Computed values

S1 Sn2 Te1 (Cm, no. 8)
functional: GGA-PBEsol
unit-cell edge length a: 7.390 Å
unit-cell edge length b: 4.264 Å
unit cell dimension c: 7.306 Å
ρ: 6.085 g/cm³
avg. NN distance r_NN: 2.918 Å
mean separation ⟨d⟩ between tellurium and its 6 closest neighbors: 3.119 Å

Al2 N1 P1 (Pmn21, no. 31), +2% equibiaxial strain in (001)
functional: GGA-PBEsol
remark: without LO-TO splitting
highest-frequency Γ mode without LO–TO splitting: 596 1/cm

Au1 Ta4 (I4/m, no. 87)
functional: LDA
V/N: 17.0 Å³ per atom

Ag2 Cl6 Cs1 Y1 (R-3, no. 148)
functional: r²SCAN
ΔH_f: -1.79 eV atom⁻¹